formula & space group & functional & remark & highest zone-center phonon frequency [cm⁻¹] \\
\hline
CoPt7 & Fm-3m & r2SCAN meta-GGA & without LO-TO splitting & 206 \\
Ta3WTi2C6 & P-3m1 & DFT (PBEsol) & without LO-TO splitting & 704 \\
BaZrP2 & R-3m & PET-MAD-S 1.6 (machine-learned potential) & without LO-TO splitting & 315 \\
Fe2AlSi & P4/mmm & r2SCAN meta-GGA & without LO-TO splitting & 384 \\